Simulation summary

quartz (silica) [P3221], carbon–oxygen defect pair (C_Si–O_i), charge 0, C1 symmetry, local vibrational mode: the highest of 5, in a phonon gap / r2SCAN (remark: its lab check passed, but had no case like this) / Δω_harm (¹²C→¹³C at defect C): -20.2 cm^-1 / harmonic wavenumber shift Δν on substituting ¹⁸O for ¹⁶O at the defect's oxygen site: -3.4 cm^-1
m-zirconia, carbon interstitial defect, charge +4, C1 symmetry, local vibrational mode: the 2nd highest of 4 / r2SCAN (remark: its lab check passed, but had no case like this; the structure may be metastable in r2SCAN) / Δω_harm (¹²C→¹³C at defect C): -39.8 cm^-1 / harmonic wavenumber shift Δν for ¹⁸O-for-¹⁶O substitution at one oxygen atom 1.29 Å from the defect's carbon: -12.4 cm^-1